Calculated properties

oxygen interstitial close to the amorphous HfO2/amorphous SiO2 interface, 1.0 Å into the amorphous HfO2 from interface 2, bonded to 2 Hf + 1 O at charge +2, bonded to 2 Hf + 1 Si at charge -2 by HISS (remark: one site in one model; a metastable level in HSE06; the defect moves or rebonds away from this site; the same calculation in HSE06 missed its lab check) -> transition level above valence band of amorphous HfO2 (0/-1) 3.23 eV
an O vacancy near the interface of amorphous HfO2 on amorphous Al2O3, 3.0 Å into the amorphous Al2O3 from interface 1, at a site bonded to 3 Al by HSE06 (remark: one site in one model; a metastable level; the glass itself may hold the carrier; not converged with the cell's size; a lower structure may be missing; this method missed its lab check) -> transition level above valence band of amorphous HfO2 (+2/+1) 4.73 eV, transition level below conduction band of amorphous HfO2 (+2/+1) 0.82 eV, transition level above valence band of amorphous Al2O3 (+2/+1) 4.77 eV, transition level below conduction band of amorphous Al2O3 (+2/+1) 0.67 eV